Calculated properties

compound; symmetry; case; theory; remark; result
La4Ir2Rh; C2/m; (110) surface, 12.2 Å film; r²SCAN+D3(BJ); -; surface formation energy 1.23 J/m²
NbW₃S₃Se₅; Pm; arsenic substituting for sulfur (AsS) (site 2 of 3), on 1 of 6 sublattice sites; HSE06; doubtful: it includes the strain energy of another functional's geometry; ΔE_sub 2.03 eV